Calculated properties

* MgAl₂ZrO₆ (space group P4/mmm): DFT-PBEsol elastic constant C33 375.1 GPa, elastic constant C44 99.14 GPa, Poisson's ratio (Hill average) 0.257, longitudinal speed of sound in a polycrystal 8.952 km/s, transverse speed of sound in a polycrystal 5.120 km/s, elastic Debye temperature 799.9 K